Computed values

Within LDA, the point defect V_Se× in W₂SeTe₃ (P3m1) (supercell size: 24 atoms, reference: pure elements) (remark: doubtful: it includes the strain energy of another functional's geometry) is found to have a formation energy E_f of 3.89 eV.

Within r2SCAN, the point defect S_Sb in Ga₃As₂Sb (P3m1) (1/4 substitution) is found to have a lattice parameter a of 4.114 Å, a length of lattice vector c of 9.996 Å, an average bond length at the dopant site (4 nearest neighbors) of 2.500 Å and a relative change in volume per atom of -1.558 %.

Measurements on bulk GaP (zincblende, F-43m) find a smallest direct gap of 2.78 eV (300 K, at zone centre). a (110)-oriented cubic gallium monophosphide surface (t_film = 11.6 Å) was studied in HSE06@PBE, where its calculated direct band gap equals 2.441 eV.

Within r2SCAN, a (10-10)-oriented δ-AuSn surface (t_film = 18.8 Å) (remark: doubtful) is found to have a mean density of states in a window of roughly ±0.2 eV centred on EF of 0.343 states/eV per atom.

The (11-20) surface of KSbO3 (R-3) (11.0 Å film) was studied in PBEsol, where its VBM depth below vacuum equals 6.05 eV.

a (100)-oriented Ga₄AlAs₅ surface (Imm2) (t_film = 6.0 Å) was studied in r2SCAN, where its VBM depth below vacuum equals 5.34 eV.

Be2Zn3CdTe6 (P1) was studied in PBEsol, where its average electron effective mass equals 0.13 m_e.

MgZnAl4O8 (F-43m) was studied in LDA (remark: doubtful), where its hole effective mass (harmonic mean over directions) equals 1.061 m_e.

Within rev-vdW-DF2, PbSb₂Te₄ (R-3m) is found to have a calculated electronic band gap of 0.16 eV.

Within r2SCAN, a neutral Si-on-Mo antisite in MoSi3C4 (P3m1) (32-atom cell, from the pure elements) is found to have a formation energy E_f of -0.53 eV.

a (11-20)-oriented Li₃LaCSe surface (P3m1) (t_film = 6.1 Å) was studied in PBE, where its VBM depth below vacuum equals 3.14 eV.

A neutral Br vacancy in Hf2N2ClBr (R3m) (24-atom cell) was studied in vdW-DF-C09 (remark: doubtful), where its net magnetic moment of the simulation cell (spin only) equals 0.250 μB and its maximum atom-resolved spin moment equals 0.061 μB.

a (001)-oriented CoNi₂Si₆ surface (Immm) (t_film = 17.0 Å) was studied in PBEsol, where its E_surf equals 1.56 J m⁻².

Mo substituting for V in VNb2CN2 (P-6m2) (1 in 4) was studied in PBE (remark: doubtful: it includes the strain energy of another functional's geometry), where its substitution energy E_sub equals 0.60 eV.

Within PBE, the point defect Ag_Mg (site 7 of 7) in Mg₁₄ZnGa (Amm2) (1/28 substitution) is found to have a lattice parameter a of 10.02 Å, a cell parameter along the b axis of 6.330 Å, a length of lattice vector c of 10.84 Å, an average bond length at the dopant site (12 nearest neighbors) of 3.074 Å and a relative change in volume per atom of -1.501 %.

A (001) film of Fe4Ni (about 7 Å thick, with Mn for the outermost Fe) was studied in PBE, where its magnetization M equals 2.80 μB per atom.

The (110) surface of MgSnS2 (P4/mmm) (11.2 Å film) was studied in PBEsol (remark: doubtful: the gap is so narrow that the bands may be crossed or inverted), where its calculated direct band gap equals 0.605 eV.

Within PBE+D3(BJ), a sheet of YScCl6 (R3) (1 layer) is found to have a cleavage energy Ecl of 0.17 J m⁻².

Within RPBE+D3, a neutral Si vacancy in SrAg2Si2 (I4/mmm) (25-atom cell) is found to have a mean density of states in a window of roughly ±0.4 eV centred on EF of 0.352 states/eV per atom.

Within LDA, NaZn₂Ga₂ (I4/mmm) is found to have a mean density of states in a window of roughly ±0.2 eV centred on EF of 0.412 states/eV per atom.

Within PBE, a (010)-oriented RuIrGe₂ surface (Pmn2₁) (t_film = 5.9 Å) (remark: doubtful: it includes the strain energy of another functional's geometry) is found to have an E_surf of 2.10 J m⁻².

The point defect Cr_Co× in Co₂CrSi (Fm-3m) (supercell size: 32 atoms, reference: pure elements) was studied in SevenNet-l3i5 (machine-learned potential), where its formation energy E_f equals -0.02 eV.

Within r2SCAN+D3(BJ), YTaSe₅S (Pm) is found to have an average distance between each S atom and its closest neighbour of 2.196 Å and an average distance between each Se atom and its closest neighbour of 2.475 Å.

CsPbBrCl2 (P4/mmm) was studied in PBE, where its hole effective mass (harmonic mean over directions) equals 0.209 m_e, its VRH shear modulus G equals 8.83 GPa, its polycrystalline Young's modulus (Hill) equals 23.21 GPa, its maximum zone-centre vibrational frequency of the computational cell equals 100.8 cm-1 and its νH equals 0.313.